cubic platinum(100) on orthorhombic bismuth metasilicate (100), coincidence cell 3
functional: r2SCAN+rVV10 with HSE06 band edges
remark: this method failed a lab check: a barrier's change between two metals on one substrate
electron Schottky barrier: 1.40 eV
hole Schottky barrier: 2.34 eV

hexagonal carbon(0001) on monoclinic bismuth tetratitanate (100)
functional: r2SCAN+rVV10 with HSE06 band edges
remark: this method failed a lab check: a barrier's change between two metals on one substrate
electron Schottky barrier: 1.20 eV
hole Schottky barrier: 2.36 eV

hexagonal molybdenum monocarbide (10-10) on monoclinic alumina(100)
functional: r2SCAN+rVV10 with HSE06 band edges
remark: this method failed a lab check: a barrier's change between two metals on one substrate
electron Schottky barrier: 3.80 eV
hole Schottky barrier: 2.84 eV

Fm-3m Al(111) on P-3m1 CaO2H2(0001)
functional: r2SCAN+rVV10 with HSE06 band edges
remark: this method failed a lab check: a barrier's change between two metals on one substrate
electron Schottky barrier: 3.80 eV
hole Schottky barrier: 2.34 eV